At the PBE+D3(BJ) level, Li6Se2ClI (P4/mmm) shows a volume per atom of 21.5 A^3/atom.
At the PBE level, TlInAsBr (Fmmm) shows an average DOS within approximately ±0.2 eV of the Fermi level of 0.167 states/eV per atom.